Simulation summary

Task: estimate the ωB97X-D3(BJ) result for the gas-phase formation of IrF4I2 and HF from IrF5I and HI by protonolysis (remark: a species has a lower, rearranged form).
Answer: Ir-I distance (new bond in the first product) 2.55 Å, Ir-I Mayer bond order (new bond in the first product) 0.87 and Hirshfeld charge on the Ir in the first product 0.41 e